Calculated properties

formula; space group; case; functional; remark; result
SnHfMoS6; P3m1; -; r2SCAN+rVV10; -; density of states within about 0.2 eV of the Fermi level 0.194 states/eV per atom
MgBi; P63/mmc, no. 194; -; r2SCAN meta-GGA; doubtful; density of states within about 0.2 eV of the Fermi level 0.572 states/eV per atom
Rb3CrS4; I-43m, no. 217; keeping the Rb3CrSe4 lattice; DFT (PBEsol); -; "density of states within about 0.2 eV of the Fermi level 0.555 states/eV per atom; spin polarisation near the Fermi level 99.97 %; largest spin moment on one atom 0.986 μB"
La4As2SSe2; C2/m, no. 12; -; TASK; -; density of states within about 0.2 eV of the Fermi level 0.164 states/eV per atom
B2 YbZn; -; -; r2SCAN meta-GGA; doubtful: the average over energy may be far from the value at the Fermi level itself, and can even change the other way; density of states within about 0.2 eV of the Fermi level 1.494 states/eV per atom
TiZrBi; P4/nmm; -; PBEsol+U; -; density of states within about 0.2 eV of the Fermi level 1.356 states/eV per atom
CuAg2In2; P-3m1, no. 164; -; WC; -; density of states within about 0.2 eV of the Fermi level 0.247 states/eV per atom
MnFe4Co3; Pmm2, no. 25; -; HSE06 hybrid DFT; doubtful: it relaxed to a cell whose proportions differ from the given one's by over 8%; "density of states within about 0.2 eV of the Fermi level 0.184 states/eV per atom; spin polarisation near the Fermi level 25.25 %; largest spin moment on one atom 3.763 μB"
Ba6GaBiSb; P-6, no. 174; -; HSE12s; -; density of states within about 0.2 eV of the Fermi level 0.862 states/eV per atom
VMoNi8; Pmmm, no. 47; -; SG4; -; density of states within about 0.2 eV of the Fermi level 1.470 states/eV per atom
Co4Pd; I4/mmm, no. 139; under biaxial strain of +1.5% in the (100) plane; DFT (PBEsol); -; "density of states within about 0.2 eV of the Fermi level 1.111 states/eV per atom; spin polarisation near the Fermi level -71.58 %; largest spin moment on one atom 1.831 μB; energy relative to the unstrained cell 6.740 meV/atom; mean in-plane stress, positive in tension 6.089 GPa"
Fe5Ge; P4/mmm, no. 123; -; r2SCAN+SOC; -; "density of states within about 0.2 eV of the Fermi level 0.535 states/eV per atom; largest spin moment on one atom 2.836 μB; largest orbital moment on one atom, in size 0.047 μB"